amorphous Ga2O3, Ga atom (bonded to 4 O at 1.84 to 1.90 Å), defect-free, quenched sample 3 by r2SCAN with semicore states (remark: such values missed their lab check; a learned potential made the glass; the sign means little, as η is near 1) => NQCC C_Q for Ga-71 17.1 MHz
an intermediate of the gas-phase oxidative addition Pt(CH3)2 + SiH2Cl2 → Pt(SiH2Cl)(CH3)2Cl, singlet, with both the old and the new bonds by ωB97X-D3(BJ) => entropy change from the isolated reactants at 298 K and 1 bar -163.8 J/(mol K), platinum–hydrogen interatomic distance for the additional bond joining the reactants 1.75 angstrom, Pt-H Mayer bond order (extra bond between the reactants) 0.36, net Hirshfeld charge on the first reactant moiety -0.01 e
P-4m2 phase of Si3Ge with indium substituted for 6.25% of its germanium atoms (7.5×10²⁰ dopants per cm³), ordered alloy, periodically repeated neutral dopants, lattice constants fixed at the undoped r2SCAN values by r2SCAN (remark: not checked against measurements) => mean Δa/a0 (free cell) 0.246 %, lattice strain parallel to c on releasing the cell constraint 0.389 %, strain ⊥ c expected on cell optimisation 0.175 %, linear lattice dilation per unit dopant density 3.26 Å³, calculated strain-only band gap change ΔEg on doping 0.006 eV
strontium-doped HfO2 in the polar Pca2_1 phase, Sr on 3.12% of cation sites with compensating V_O on 1.56% of O sites, (111) epitaxial film, +3% biaxial strain, alloy modeled by one Hf31SrO63 SQS by r2SCAN (remark: not checked against measurements) => average clamped static dielectric constant 28.0, κ along the surface normal of the film (static, fixed strain) 25.0, mean electronic dielectric constant 4.61, static dielectric constant for E ∥ a (long axis), clamped cell 21.2, static relative permittivity εr along the b axis at constant strain 29.1, ε33^S (static, polar axis c) 33.6